DFT results

LiUN₂ (I4₁/amd), (001) surface, d_slab = 8.3 Å by PBEsol+SOC (remark: doubtful) -> magnetization M 0.1 Bohr magnetons per atom
Pt₅NiCu₄ (P4/mmm), (110) surface, d_slab = 7.7 Å by r2SCAN -> magnetization M 0.2 Bohr magnetons per atom